Calculated properties

Ru(CH3)Cp(CO)2 adsorbed on Ru(0001) precovered with 10.1 H per nm², 1.59 nm² cell by rev-vdW-DF2 (remark: this method missed its lab check on clean surfaces; it may split as it lands; the search may have missed a lower arrangement of the layer) -> adsorption energy relative to that on the clean surface (positive = destabilized) 0.32 eV